First-principles data

Formula, Case, Theory, Remark, Smallest bond length d(O–Ta) [Å], Longest O–Ta bond length [Å], Bond length between surface O and adsorbate Al [Å]
amorphous Ta2O5 with 4.7 OH per nm², "surface O atom (bonded to 2 Ta, and to Al of the adsorbate; 2.5 Å below the adsorbate-free surface's top heavy atom) beside the adsorbed product of the step O-H* + O-AlMe2* → (O)2AlMe* + CH4 (earlier: AlMe3 monomer binds at O-H and loses Me as CH4), coverage 0.79 per nm²", r2SCAN+rVV10, "one small patch, and a learned potential made the glass; the surface is metastable, as it has a lower form; the product may have lower forms", 1.85, 2.38, 1.89